Computed values

SrPbSn2O6 (P42/mcm) by GGA-PBEsol => CBM effective mass 0.53 m_0
C4H4O2 (P-1) by GLLB-SC (remark: doubtful) => CBM effective mass 4.88 m_0
beta-NaFeO2-type ZnGeN2, +2.25% uniaxial strain along [100], other dimensions held by GGA-PBEsol => CBM effective mass 0.17 m_0
SrNiYTaO6 (F-43m) by r²SCAN (remark: doubtful: two programs disagree under PBEsol) => CBM effective mass 0.73 m_0
Cd2SnSe3S (Cm) by HSE => CBM effective mass 0.20 m_0
NiGeF4 (C2/c) by HSE => CBM effective mass 1.23 m_0
Ba3GeS4 (P4/mmm) by GGA-PBEsol => CBM effective mass 0.26 m_0
SnSi4O9 (C2), at 4.5 GPa by HSE (remark: doubtful) => CBM effective mass 1.35 m_0
SrSnO3 (Imma), +3.6% uniaxial strain along [010], other dimensions held by mTASK => CBM effective mass 0.32 m_0
W2MoSe6 (P-6m2), -1.5% biaxial strain in the (0001) plane by HSE06+D3 => CBM effective mass 0.49 m_0
La4Ti3O12 (R-3), +5.4% shear strain between [11-20] and [1-100] by r²SCAN => CBM effective mass 1.56 m_0
Al2Te3 (I41md) by WC => CBM effective mass 0.36 m_0
Na2HgGeS4 (I-42m) by optPBE-vdW => CBM effective mass 0.22 m_0
LaScAl2O6 (P4/mmm), +1.5% shear strain between [100] and [001] by GGA-PBEsol => CBM effective mass 0.70 m_0
Sn2AlTaO6 (R-3), on the lattice of Ge2AlTaO6 by rev-vdW-DF2 => CBM effective mass 1.02 m_0
CaBaTi2O6 (P4mm) by r²SCAN (remark: doubtful) => CBM effective mass 0.67 m_0
MgPbSe2 (I-42d) by LDA => CBM effective mass 0.46 m_0
RaAg2SiS4 (I222), +2.4% shear strain between [010] and [001] by r²SCAN => CBM effective mass 0.28 m_0
TaNbN2 (Imm2), -1% biaxial strain in the (001) plane by vdW-DF2 => CBM effective mass 0.50 m_0
C18H4Cl4As4S4 (P-1), -1.5% uniaxial strain along [001] by r2SCAN+D4 => CBM effective mass 3.07 m_0
SrGa2AsPO7 (R3) by r²SCAN => CBM effective mass 2.15 m_0
C20H10N4O2 (P-1), at 1 GPa by SG4 => CBM effective mass 1.84 m_0
Ga4C3 (R-3m) by GGA-PBEsol (remark: doubtful: the gap is so narrow that the bands may be inverted) => CBM effective mass 0.21 m_0
cubic CsPbCl3 (Pm-3m) by GGA-PBEsol => CBM effective mass 0.25 m_0